When Cr₃Ge in Pm-3m is calculated with r2SCAN, the volume is 12.0 Å³/atom.

When MoN₂ in P-6m2 (pressure: 8 GPa) is calculated with r2SCAN, the volume is 9.3 Å³/atom.

When MgCdGe2As4 in I-4 (at 1 GPa) is calculated with PBEsol, the volume is 24.4 Å³/atom.

We ran PBEsol on Ta₃Ru in Pm-3n and found that its volume is 16.7 Å³/atom.